Computed values

## AsNi$_2$Se$_2$, free-standing 2D crystal, 2L, θ = 180°, Se atop Se
r²SCAN+D3(BJ) results
work function: 5.36 eV

## Mg-Hf-Zr-Pd compound MgHfZrPd (space group P4mm, No. 99)
PET-MAD-S 1.6 (machine-learned potential) results
E$_{form}$: -0.39 eV/atom

## As$_2$Ir$_3$La$_2$NiP$_2$ (space group P$\bar{4}$m2, No. 115), superlattice, 1/1 stacking
r2SCAN meta-GGA results
atomic volume: 17.6 Å³/atom

## VWB2 (space group Imm2)
PET-OMat-S (machine-learned potential) results
atomic volume: 10.7 Å³/atom

## BrClILa (space group Pm, No. 6), superlattice, 1/1 stacking
DFT (PBEsol) results
atomic volume: 30.7 Å³/atom

## TiPt4 (space group R-3m)
EAM (force field) results
elastic stiffness constant C$_{44}$: 41.87 GPa
ω$_{max}$(Γ) of the simulation cell: 243.6 cm⁻¹
Hill-averaged Poisson ratio: 0.396
longitudinal wave velocity of the polycrystalline aggregate: 3.993 km s⁻¹
polycrystalline transverse sound velocity: 1.654 km s⁻¹
Debye temperature from elastic constants: 223.9 K

## barium copper arsenide (BaCuAs) (space group Cmcm, No. 63)
PET-MAD-S 1.6 (machine-learned potential) results
Hill shear modulus: 20.22 GPa
Hill-averaged Young's modulus: 52.35 GPa
Hill-averaged Poisson ratio: 0.295
longitudinal wave velocity of the polycrystalline aggregate: 3.645 km s⁻¹
polycrystalline transverse sound velocity: 1.966 km s⁻¹
Debye temperature from elastic constants: 212.2 K

## V-Ga-Ni compound V$_6$GaNi (space group P$\bar{4}$m2, No. 115), superlattice, 2/2 stacking
r2SCAN meta-GGA results
density of electronic states g(E) within roughly 0.4 eV on either side of the Fermi level: 1.192 states/eV per atom